At the GLLB-SC level, wurtzite AlP [P63mc] (under biaxial strain of -2.25% in the (0001) plane, other dimensions fixed) shows a harmonic average of the effective mass of holes over crystal directions of 0.498 m_e.

According to r²SCAN, Bi2CF2 [P-3m1] has a bulk modulus of 79 GPa.